First-principles data

r2SCAN ΔSCF on r2SCAN+rVV10 geometries gives a surface Hf atom (bonded to 5 O, and to Cl of the adsorbate; 1.2 Å below the adsorbate-free surface's top heavy atom; one of 2 alike) beside reacted AlCl3 (split into AlCl2 (on Hf and O) and Cl (on Hf)) on clean (001)-oriented monoclinic HfO2 surface (θ = 0.95 nm⁻²) (remark: its lab check passed, but had no case like this; the surface is metastable, as it has a lower form; other products may be lower; less sure for a transition metal in a compound) a Hf 4f7/2 BE shift from the substrate signal of 0.10 eV, a Hf 4f7/2 initial-state shift vs. the substrate line of -0.08 eV and a final-state contribution to the Hf 4f7/2 core-level shift relative to the substrate peak of 0.18 eV.